We ran HSE06 on r2SCAN+rVV10 geometries on an m-HfO₂ (100) slab in vacuum (P21/c, 6 cation layers) (HCl uptake: 2 per 27 Å² per face) (remark: not checked against measurements; sensitive to the arrangement of H) and found that its absolute electrostatic potential energy difference between the vacuum regions on either side of the slab is 0.00 eV and its ionization energy shift with respect to the bare film (referenced to the bulk band edge, average of both faces) is 0.70 eV.
When the reaction O-H* + HfCl4 → O-HfCl3* + HCl at a full inhibitor layer of acetic acid (bound by AcOH + OH* → C2H3O2* + H2O; 3.9 per nm²), less one molecule per cell, on amorphous Ta2O5 with 4.7 OH per nm² (1.27 nm² cell, gas at 10 Pa) is calculated with transition-state theory on HSE06-D3(BJ)//r2SCAN+rVV10 (remark: not checked against measurements; one patch of a glass that a learned potential made; the slab has a lower form; with estimated vibrations), the Arrhenius activation energy at 250 °C, relative to the adsorbed state is 0.45 eV, the log10 k_fwd (k_fwd in s⁻¹, adsorbed reactant) at 250 °C is 8.8 and the log10 of the reactive sticking probability at 250 °C is 0.0.
When a single Sn adatom on free-standing graphene containing a reconstructed V2(555-777) divacancy is calculated with HSE06+rVV10 on r2SCAN+rVV10 geometries (remark: not checked against measurements), the Eb for penetration through the sheet, from the landing site is 7.62 eV.
When the Σ19 (116)[1-10] STGB in fcc Cu is calculated with RPBE (remark: the same calculation in r2SCAN missed its lab check; a lower structure may exist; may depend on the cell's size), the σGB (grain boundary energy) is 0.617 J m-2.
We ran rev-vdW-DF2//r2SCAN+rVV10 on the reaction Br* + H* → HBr(g) (recombinative desorption) at an atom of a step's edge and a top atom bonded to it (Si-Br and C-H) on otherwise hydrogen-terminated 4H-SiC(000-1) surface with steps one bilayer high (A = 2.62 nm² per surface cell) (remark: not checked against measurements) and found that its reaction energy with products at infinite separation is 3.71 eV, its reaction energy ΔE before by-product desorption, products adsorbed is 3.36 eV and its energy cost of desorbing the gaseous product from the surface is 0.35 eV.
We ran LAK on r2SCAN geometries on a Ga atom (bonded to 3 O; to 4 O without the defect; 1.34 Å from the defect) at an O vacancy holding one H (charge -1; as H on metal; the missing O was bonded to 1 In, 2 Ga and 1 Zn; nearest metals Ga at 1.3 Å, In at 1.7 Å, Zn at 2.7 Å, Ga at 3.1 Å and Zn at 3.3 Å) in amorphous 2:1:3 indium-gallium-zinc oxide (remark: such values missed their lab check; a learned potential made the glass; metals trap two of the electrons, and in HSE06 such forms are almost never as stable as charge +1) and found that its nuclear quadrupole coupling constant C_Q of ⁷¹Ga is 18.3 MHz.
When an iron-on-silicon substitution in zinc-blende Si₀.₅Ge₀.₅ (ordered alloy, total magnetic moment 5 μB for q = -1 and 4 μB for q = -2) is calculated with r2SCAN (remark: one charge would lose its carrier to a band; such barriers missed their lab check, and real ones can be far lower), the classical electron capture barrier at charge -1 from the configuration coordinate diagram is 0.10 eV and the ΔEb for e⁻ capture (Marcus), initial charge state -1 is 0.10 eV.
We ran PBE0-D3(BJ)//ωB97X-D3(BJ) on the gas-phase oxidative addition Ir(EtCp) + H2O → IrH(EtCp)(OH) (remark: the same calculation in ωB97M-V missed its lab check on transition metals' reaction enthalpies; strong spin-orbit coupling is left out) and found that its enthalpy of reaction at 298 K is -271.5 kJ/mol.
We ran HSE06 on r2SCAN+rVV10 geometries on a 180° ferroelectric domain wall lying in the (10-10) plane of wurtzite ZnO (zigzag inversion domain boundary of IDB* type, (0001) biaxial strain of -4%) (remark: not checked against measurements; small changes of the gap are unreliable) and found that its calculated bandgap energy (of a single domain, on the supercell's k-mesh) is 2.48 eV, its calculated bandgap energy (with the walls, on the supercell's k-mesh) is 2.48 eV, its ΔE_VBM relative to a single domain is 0.06 eV and its CBM relative to the single-domain CBM is 0.06 eV.
We ran r2SCAN ΔSCF on r2SCAN+rVV10 geometries on an F atom (bonded to C; one of 6 alike) of intact adsorbed hexafluoroacetylacetone (enol) on NiAl(110) (clean surface) (at a coverage of 1.08/nm²) (remark: not checked against measurements) and found that its core-level F 1s binding-energy shift (relative to F bonded to C in gaseous Hhfac, 1.34 Å from its heavy neighbour, after adding the adsorbate-free surface's work function) is -2.17 eV, its initial-state part of the F 1s shift (relative to F bonded to C in gaseous Hhfac, 1.34 Å from its heavy neighbour, after adding the adsorbate-free surface's work function) is -0.25 eV and its final-state (screening) part of the F 1s shift (relative to F bonded to C in gaseous Hhfac, 1.34 Å from its heavy neighbour, after adding the adsorbate-free surface's work function) is -1.92 eV.
We ran r2SCAN on an O atom (bonded to 2 In and 2 Zn; 3.79 Å from the defect) at an O vacancy holding two H (charge +2; as one H on metal and a hydroxyl; the missing O was bonded to 2 In, 1 Ga and 1 Zn; nearest metals Zn at 2.0 Å, Ga at 2.1 Å, In at 2.6 Å, In at 2.7 Å and Ga at 3.3 Å) in amorphous InGaZnO4 of low density (4.75 g/cm³) (remark: such values missed their lab check; a learned potential made the glass) and found that its ¹⁷O quadrupole coupling constant (C_Q) is 2.64 MHz and its electric-field-gradient (EFG) asymmetry η is 0.46.
We ran PBEsol ΔSCF on r2SCAN geometries on P on Al's site in alpha-Al2O3 in R-3c (charge -4, atom: O with 3 Al at 1.76 to 2.02 Å, 1 P at 1.81 Å and 1 O at 2.22 Å, 1.8 Å from the defect) (remark: such values missed their lab check) and found that its O 1s BE shift vs. pristine crystal is -2.30 eV.